First-principles data

the La-Y-Li-Al compound LaYLiAl (#99) was studied in r2SCAN-L, where its volume equals 26.2 Å³/atom.